DFT results

Compound; Space group; System; Method; Remark; Result; observed
Zr3Fe2Ge2Si; Cmcm; -; r2SCAN meta-GGA; the magnetic order is undecided; net magnetization 0.5 μ_B/atom; -
Cs4Ta2S11; Pca2_1; -; r2SCAN+rVV10; -; enthalpy of formation -1.1 eV per atom; -
Tl4Zr3O12; P-1; -; r2SCAN meta-GGA; -; "mass per unit volume 8.39 g/cm³; E_compound − E_competing phases 65 meV per atom; cohesive energy of the solid 5.25 eV per atom"; -
IrPd2B; Pnma; -; r2SCAN meta-GGA; -; "mass per unit volume 13.69 g/cm³; E_compound − E_competing phases 192 meV per atom; cohesive energy of the solid 5.44 eV per atom; N(E_F) 0.87 per eV per atom"; -
Zr4W3Re5; Pm; (10-2) surface; r2SCAN meta-GGA; -; surface energy 3.1 J/m^2; -
Ga4SeS3; P-3m1; -; HSE06 hybrid DFT; -; calculated energy band gap 2.8 eV; -
Ti4CoBe3; R-3m; -; r2SCAN meta-GGA; -; enthalpy of formation -0.2 eV per atom; -
Zn3BeTe4; P63mc; interstitial H; the study of a defect in HSE06 (with r2SCAN+rVV10's lattice and size correction); -; "donor ionisation energy E_C − E_D calculated with HSE06 1.75 eV; acceptor transition level of the defect above the valence band maximum (HSE06) 0.85 eV; HSE06-calculated depth ΔE of the deepest defect level from the closer of E_c and E_v 0.85 eV; HSE06 ΔE_form(H_i, q = +1) at the top of the valence band with the chemical potential taken from H2 gas 1.42 eV"; -
MgPt3; Pm-3m; compare: mixture; RPBE against the same mixture; -; RPBE energy relative to the mixture of competing phases -40 meV per atom; -
MnP-type zirconium monotelluride; Pnma; -; r2SCAN meta-GGA; -; "shear modulus 49 GPa; E-modulus 125 GPa"; -
alpha-elemental tantalum; -; (211)-oriented surface; r2SCAN meta-GGA; -; work function 3.9 eV; work function 4.352 eV (bcc, single crystal, (211) face)
Cs2P2S6; Immm; (211)-oriented surface; r2SCAN meta-GGA; -; surface energy 0.1 J/m^2; -
Sr2Ag7Se6; P-31m; -; r2SCAN meta-GGA; -; net magnetization 0.0 μ_B/atom; -
RbCuTe; P2_13; -; GGA-PBEsol; -; B_0 32 GPa; -
Li4MgZr3N6; R-3m; -; r2SCAN meta-GGA; -; volume per atom 10 Å³/atom; -
SnTa4O11; P6322; (11-20) surface; r2SCAN meta-GGA; -; surface energy 1.0 J/m^2; -
MgHg2ZnGa6As6Se4; Pm; -; r2SCAN+rVV10; -; "mass per unit volume 5.80 g/cm³; E_compound − E_competing phases 39 meV per atom; cohesive energy of the solid 3.14 eV per atom"; -
MgCdGe2N4; Pc; -; HSE06+D3; -; calculated energy band gap 3.1 eV; -
NaNbN2; R-3m; -; HSE06 hybrid DFT; -; "calculated E_g^dir 2.27 eV; calculated band gap including spin-orbit coupling 1.94 eV; mass per unit volume 5.05 g/cm³; E_compound − E_competing phases 14 meV per atom"; -
Ag15InGaP15N32; I-4; -; r2SCANh; -; volume per atom 11 Å³/atom; -
Bi3Ga5O12; P1; -; HSE06 hybrid DFT; -; calculated E_g^dir 3.64 eV; -
CuMg2BS4; Pmn2_1; -; r2SCAN meta-GGA; -; enthalpy of formation -1.0 eV per atom; -
PtCu8; P-3m1; -; r2SCAN meta-GGA; -; volume per atom 12 Å³/atom; -
Fe9Co4Zn12; I4/mmm; -; r2SCAN meta-GGA; -; enthalpy of formation 0.0 eV per atom; -
Na2LiCN2; P4/nmm; -; r2SCAN+rVV10; -; volume per atom 16 Å³/atom; -
Bi4In2S9; P-3c1; -; r2SCAN+rVV10; -; "mass per unit volume 5.88 g/cm³; E_compound − E_competing phases 69 meV per atom; cohesive energy of the solid 3.37 eV per atom"; -
LaMn2Ni3; Cmmm; -; r2SCAN meta-GGA; -; "mass per unit volume 7.50 g/cm³; E_compound − E_competing phases 67 meV per atom; cohesive energy of the solid 4.27 eV per atom; N(E_F) 0.60 per eV per atom"; -
Cd2AlTaO6; P21/c; -; r2SCAN meta-GGA; -; B_0 212 GPa; -
TaCoAs; Pnma; -; r2SCAN meta-GGA; -; "shear modulus 97 GPa; E-modulus 254 GPa"; -
PbVO3; P4mm; -; r2SCAN meta-GGA; -; enthalpy of formation -2.1 eV per atom; -
ScAsO4 (scandium orthoarsenate); P2_1/c; -; r2SCAN+rVV10; -; volume per atom 10 Å³/atom; -
Lu4O2NH5; P-42m; -; r2SCAN meta-GGA; -; net magnetization 0.0 μ_B/atom; -